Computed values

* Ir(111)-(2×2)-O (θ = 1/4, fcc sites), surface Ir atom (bonded to 9 Ir, and to N of the adsorbate; 1.1 Å below the adsorbate-free surface's top heavy atom) beside intact adsorbed N2, coverage 0.98 per nm²: PBEsol ΔSCF on r²SCAN+rVV10 geometries binding energy Eb of the iridium 4f7/2 level with respect to the Fermi energy after calibration to one experimental line 60.77 eV, ΔEB(Ir 4f7/2) relative to the substrate line -0.03 eV